DFT results

Q: What does DFT-r2SCAN give for Cu2Ag6Zn3Si2 [Pmma]?
A: The E_hull (compound itself excluded from the hull) is 70 meV atom⁻¹ and the N(E_F) is 0.24 per eV per atom.

Task: estimate the DFT-r2SCAN result for monoclinic LaNiGa2 [C2/m].
Answer: E_hull (compound itself excluded from the hull) -7 meV atom⁻¹ and N(E_F) 0.65 per eV per atom

Q: What does DFT-r2SCAN give for BeB2O4 [I-42d]?
A: The E_hull (compound itself excluded from the hull) is 124 meV atom⁻¹.

Q: What does r2SCAN+U give for monoclinic SrPbCu4O4 [P2/c] (remark: with spin-orbit coupling)?
A: The E_hull (compound itself excluded from the hull) is 43 meV atom⁻¹.

Q: What does DFT-r2SCAN give for GaSiPN4 [R-3]?
A: The E_hull (compound itself excluded from the hull) is 17 meV atom⁻¹ and the E_coh is 5.13 eV/atom.

Q: What does DFT-HSE06 give for PbGa2O5 [C2/c]?
A: The E_hull (compound itself excluded from the hull) is 71 meV atom⁻¹.

Task: estimate the DFT-r2SCAN result for rhombohedral LiBa3CeMgCd4As7 [R3m].
Answer: E_hull (compound itself excluded from the hull) 36 meV atom⁻¹

Q: What does r2SCAN+U give for monoclinic Cu3Ti2O6 [C2/m]?
A: The E_hull (compound itself excluded from the hull) is 34 meV atom⁻¹.

Q: What does DFT-r2SCAN give for Pt2IrTeSe5 [Pm]?
A: The E_hull (compound itself excluded from the hull) is 37 meV atom⁻¹.

Task: estimate the DFT-r2SCAN result for trigonal Tb5YN4 [P-3m1].
Answer: E_hull (compound itself excluded from the hull) 30 meV atom⁻¹ and N(E_F) 0.24 per eV per atom

Q: What does DFT-r2SCAN give for monoclinic Ba4Ca2LaAgHf8O24 [Pm]?
A: The E_hull (compound itself excluded from the hull) is 51 meV atom⁻¹ and the E_coh is 6.96 eV/atom.

Q: What does DFT-r2SCAN give for rhombohedral BiScS3 [R3m] (remark: with spin-orbit coupling)?
A: The E_hull (compound itself excluded from the hull) is 72 meV atom⁻¹.

Task: estimate the DFT-r2SCAN result for KTaO3 [Fd-3m].
Answer: E_hull (compound itself excluded from the hull) 47 meV atom⁻¹

Q: What does r2SCAN+rVV10 give for monoclinic As2TeS2 [P21/c]?
A: The E_hull (compound itself excluded from the hull) is 9 meV atom⁻¹.

Task: estimate the r2SCAN+U result for monoclinic PbCoSiO4 [P21].
Answer: E_hull (compound itself excluded from the hull) 0 meV atom⁻¹

Task: estimate the r2SCAN+rVV10 result for monoclinic LiMgGa2AlTe4 [P21/c].
Answer: E_hull (compound itself excluded from the hull) 26 meV atom⁻¹

Q: What does DFT-r2SCAN give for cubic Zr3TaNi2 [Fd-3m]?
A: The E_hull (compound itself excluded from the hull) is 85 meV atom⁻¹ and the N(E_F) is 1.03 per eV per atom.

Q: What does r2SCAN+rVV10 give for trigonal LuAg3Te3 [P-31m] (remark: with spin-orbit coupling)?
A: The E_hull (compound itself excluded from the hull) is 31 meV atom⁻¹.

Task: estimate the r2SCAN+rVV10 result for orthorhombic ZrNb5InSb [Pmm2].
Answer: E_hull (compound itself excluded from the hull) 92 meV atom⁻¹ and N(E_F) 1.24 per eV per atom

Q: What does DFT-r2SCAN give for monoclinic CsHgAlTe3 [P21/c] (remark: with spin-orbit coupling)?
A: The E_hull (compound itself excluded from the hull) is 41 meV atom⁻¹.

Task: estimate the DFT-r2SCAN result for triclinic Ag3CuZnBeSi2Se7S [P1].
Answer: E_hull (compound itself excluded from the hull) 33 meV atom⁻¹ and E_coh 3.48 eV/atom

Task: estimate the r2SCAN+rVV10 result for rhombohedral NaSn2N2 [R-3m] (remark: with spin-orbit coupling).
Answer: E_hull (compound itself excluded from the hull) 51 meV atom⁻¹

Q: What does DFT-r2SCAN give for tetragonal NbNF [P4/mmm]?
A: The E_hull (compound itself excluded from the hull) is 32 meV atom⁻¹.

Task: estimate the DFT-HSE06 result for triclinic KN3H [P1].
Answer: E_hull (compound itself excluded from the hull) 37 meV atom⁻¹